Calculations on the etch step (*Si)(*SiH)2Si• + Cl2(g) → (*Si)(*SiH)2SiCl + Cl(g) (the dangling bond taking Cl from Cl2) on Si(110) with a monolayer of H (one on each outermost Si atom) (1.25 nm² cell) with r2SCAN+rVV10 (remark: this method missed its lab check on barriers; no saddle was found; semilocal DFT tends to lower or remove radicals' barriers; the barrier from the intact adsorbed state is unknown) yield an Ea from the start of the path of 0.00 eV.
With r2SCAN+rVV10, we obtain for the reaction (O)2InMe* + H2O → (O)2In(OH)* + CH4 (co-reactant's ligand exchange; following O-H* + InMe3 → O-InMe2* + CH4 and then O-H* + O-InMe2* → (O)2InMe* + CH4; the grafted In is bonded to three O of the surface) on bixbyite-structure In₂O₃(111) surface hydroxylated with 3.4 bridge-bonded OH per nm² (1.78 nm² cell) (remark: this method missed its lab check on barriers; the barrier may be largely the molecule's release from another site) an Ea from the adsorbed state of 1.89 eV, an apparent barrier referenced to separated reactants of 0.90 eV and an activation energy of the reverse reaction starting from the adsorbed products of 1.36 eV.